Calculations on Sn2ZrSe3Te3 [No. 156] with r²SCAN+rVV10 (remark: doubtful: it includes the strain energy of another functional's geometry) yield a ΔEf of -0.60 eV per atom.